compound, space group, case, functional, remark, theoretical largest gap near E_F [eV], theoretical energy separation between the highest filled and lowest empty states [eV]
MgZn6Se7, R3m, -, DFT-r2SCAN, -, 1.943, 1.943
triclinic Pb3Sn3S4Se2, P-1, "Sn_Pb⁰ (site 1 of 2), 36 atoms per supercell", HISS, "doubtful: the cells may differ in a second way, such as a distortion that only some of them made, so their differences needn't come from the stated change", 0.468, 0.468